(11-20)-oriented NaGeBiTe3 surface (P3m1), 4.3 Å thick film
functional: hybrid DFT (HSE06)
surface energy σ: 0.15 J/m^2

(010)-oriented double perovskite RuNiLa2O6 surface, 5.6 Å thick film
functional: DFT-PBEsol
remark: doubtful
surface energy σ: 1.18 J/m^2

(11-20)-oriented La4Te3S surface (R-3m), 10.9 Å thick film
functional: DFT (r2SCAN)
surface energy σ: 0.82 J/m^2

(100)-oriented ZnLiNaO2 surface (C2/m), 5.3 Å thick film
functional: r2SCAN+D3(BJ)
surface energy σ: 0.74 J/m^2

(11-20)-oriented FeRaLiF6 surface (P312), 5.3 Å thick film
functional: DFT (r2SCAN)
surface energy σ: 0.42 J/m^2

(110)-oriented La2Sr surface (I4/mmm), 10.6 Å thick film
functional: r2SCAN+SOC
surface energy σ: 0.60 J/m^2

VMnFeGa (F-43m), (110) surface, 6.0 Å film
functional: DFT-PBEsol
remark: doubtful
surface energy σ: 2.54 J/m^2

(110)-oriented AlOs surface (Pm-3m), 10.6 Å thick film
functional: DFT (LDA)
surface energy σ: 2.82 J/m^2

(100)-oriented Mo2WGe4Si2 surface (Fmm2), 9.2 Å thick film
functional: hybrid DFT (HSE06)
remark: doubtful: it includes the strain energy of another functional's geometry
surface energy σ: 2.19 J/m^2

(010)-oriented Mo2Ti2CN surface (Imm2), 8.4 Å thick film
functional: DFT-PBEsol
surface energy σ: 2.20 J/m^2

Ca2Rh (I4/mcm), (101) surface, 11.5 Å film
functional: DFT (r2SCAN)
surface energy σ: 0.74 J/m^2

(100)-oriented hafnium(IV) oxide surface (C2/m), 10.3 Å thick film
functional: PET-OMAD-S (machine-learned potential)
surface energy σ: 1.11 J/m^2

(100)-oriented Ir4Ru5 surface (I4/mmm), 12.1 Å thick film
functional: DFT (r2SCAN)
surface energy σ: 3.20 J/m^2

(100)-oriented Rh3Cr surface (I4/mmm), 5.6 Å thick film
functional: MACE-MPA-0 (machine-learned potential)
surface energy σ: 2.25 J/m^2

(100)-oriented AgPd2Sc2 surface (P4/mbm), 3.7 Å thick film
functional: SOGGA
remark: doubtful: it includes the strain energy of another functional's geometry
surface energy σ: 1.65 J/m^2

Y5Au4Al (P4/mmm), (110) surface, 10.1 Å film
functional: GAM
remark: doubtful: it includes the strain energy of another functional's geometry
surface energy σ: 1.12 J/m^2

YCoGe2 (Cmcm), (001) surface, 8.2 Å film
functional: DFT-PBEsol
surface energy σ: 1.32 J/m^2

(101)-oriented Au4PtSc5 surface (P4/mmm), 9.9 Å thick film
functional: DFT-PBEsol
surface energy σ: 1.62 J/m^2

(110)-oriented Bi2OSF2 surface (Pmc2_1), 6.9 Å thick film
functional: DFT-PBEsol
surface energy σ: 0.31 J/m^2

(10-10)-oriented BiSnCs surface (P6_3mc), 7.9 Å thick film
functional: vdW-DF-C09
surface energy σ: 0.57 J/m^2

(10-10)-oriented SnTiZr surface (P-62m), 6.4 Å thick film
functional: PET-MAD-S 1.6 (machine-learned potential)
surface energy σ: 1.93 J/m^2

(10-10)-oriented AuCaSb surface (P6_3mc), 4.0 Å thick film
functional: PET-OMAD-S (machine-learned potential)
surface energy σ: 0.77 J/m^2

(100)-oriented USiS surface (P4/nmm), 3.7 Å thick film
functional: DFT-PBEsol
surface energy σ: 1.42 J/m^2

(101)-oriented SnGa8 surface (I4/mmm), 8.0 Å thick film
functional: DFT (LDA)
remark: doubtful
surface energy σ: 0.60 J/m^2